amorphous InGaZnO4 cooled from the melt at 270 K/ps, O atom (neighbours Zn at 1.98 Å (which has 4 O), Zn at 2.11 Å (3 O), In at 2.13 Å (6 O), In at 2.16 Å (5 O); 2.82 Å from the defect) at an O vacancy (charge 0; the missing O was bonded to 2 In and 1 Zn; nearest metals Zn at 1.7 Å, In at 1.8 Å, In at 2.3 Å, Ga at 3.2 Å and Ga at 3.2 Å) by r2SCAN ΔSCF (remark: not checked against measurements; a learned potential made the glass) -> O 1s core-level shift (CLS) from the mean O binding energy in the pristine film -0.56 eV
α-cristobalite SiO2(101) surface with 4.9 single silanol groups per nm², O atom (in a molecule with no bond to the surface; bonded to H and C; accepting 2 H bonds from O, donating an H bond to O) of intact adsorbed EtOH, at a coverage of 0.61/nm² by PBEsol ΔSCF on r2SCAN+rVV10 geometries (remark: not checked against measurements) -> core-level O 1s binding-energy shift (relative to O bonded to H and C in gaseous EtOH) 0.14 eV
amorphous In2O3, O atom (neighbours In at 2.04 Å (which has 5 O), In at 2.09 Å (6 O), In at 2.20 Å (6 O); 2.33 Å from the defect) at interstitial H (charge -1; as H on metal; nearest metals In at 1.8 Å, In at 2.3 Å, In at 2.5 Å, In at 2.5 Å and In at 3.2 Å) by HSE06 ΔSCF on r2SCAN geometries (remark: not checked against measurements; a learned potential made the glass; usually not the lowest form at this charge; without the cell's charged background, about 0.2 eV higher per unit of positive charge) -> O 1s core-level shift (CLS) from the mean O binding energy in the pristine film -0.58 eV
alpha-Al2O3 (R-3c), Be on Al's site, charge -1, atom: O with 1 Be at 1.63 Å and 3 Al at 1.85 to 1.97 Å, 1.6 Å from the defect by HSE06 ΔSCF on r2SCAN geometries (remark: such values missed their lab check) -> O 1s BE shift vs. pristine crystal -0.33 eV